First-principles data

According to optB88-vdW, NbAuAl₂ (P4/mmm) ((100) plane strained biaxially by +1%) has an electronic DOS in a window of about ±0.2 eV centered on the Fermi energy of 0.337 states/eV per atom, an average Fermi velocity of 4.831 10⁵ m/s, an E_strained − E_unstrained of 1.986 meV/atom and a mean in-plane stress σ_∥ (positive = tensile) of 1.969 GPa.